Simulation summary

CaNbSbO6 (P-31c) was studied in r²SCAN, where its mean phonon frequency ⟨ω⟩ for Ca atoms equals 190 cm⁻¹, its mean phonon frequency ⟨ω⟩ for Nb atoms equals 234 cm⁻¹, its mean phonon frequency ⟨ω⟩ for Sb atoms equals 229 cm⁻¹ and its mean phonon frequency ⟨ω⟩ for O atoms equals 450 cm⁻¹.